Q: What does PBEsol on rescaled r2SCAN geometries (VASP) give for Cd substituting for Ga at the (110) antiphase boundary in GaAs (F-43m, No. 216) (after sliding sideways from the ideal structure, charge -1, relative to its site in the bulk) (remark: not checked against measurements; the reference site may not be converged)?
A: The site energy (0.9 Å from the fault's middle, beside 1 Ga and 3 As) is 0.203 eV and the site energy (3.0 Å from the fault's middle, beside 4 As) is -0.108 eV.

Task: estimate the r2SCAN (VASP) result for N on Si's site at the stacking fault (4,1) on (0001) in SiC (P63mc) (4H polytype, Zhdanov numbers counted towards the Si face, charge +1, relative to its cubic site in the bulk on the polar fault's lower-energy side) (remark: not checked against measurements; uncertain by about 0.005 eV from the potential step across the fault).
Answer: site energy (0.3 Å from the fault's middle towards the cation face, in cubic stacking) 0.121 eV, site energy (2.2 Å from the fault's middle towards the anion face, in cubic stacking) 0.052 eV, site energy (2.8 Å from the fault's middle towards the cation face, in hexagonal stacking) 0.197 eV, site energy (4.7 Å from the fault's middle towards the anion face, in cubic stacking) -0.018 eV and site energy (10.4 Å from the fault's middle towards the cation face, in hexagonal stacking) 0.132 eV

Task: estimate the r2SCAN (VASP) result for In substituting for Ge at the (111) coherent twin boundary in Ge (Fd-3m, No. 227) (charge 0, with its carrier, as in a heavily doped crystal, relative to its site in the bulk) (remark: not checked against measurements).
Answer: site energy (1.2 Å from the fault's middle, in hexagonal stacking) -0.043 eV, site energy (2.1 Å from the fault's middle, in cubic stacking) -0.021 eV, site energy (4.5 Å from the fault's middle, in cubic stacking) -0.002 eV and site energy (5.3 Å from the fault's middle, in cubic stacking) -0.002 eV

Q: What does PBEsol on rescaled r2SCAN geometries (VASP) give for Ti substituting for Ga at the (111) coherent twin boundary in GaP (F-43m, No. 216) (a rotation twin, charge +1, relative to its site in the bulk on the polar fault's lower-energy side) (remark: not checked against measurements; uncertain by about 0.005 eV from the potential step across the fault)?
A: The site energy (1.2 Å from the fault's middle towards the anion face, in hexagonal stacking) is -0.054 eV and the site energy (2.0 Å from the fault's middle towards the cation face, in cubic stacking) is -0.033 eV.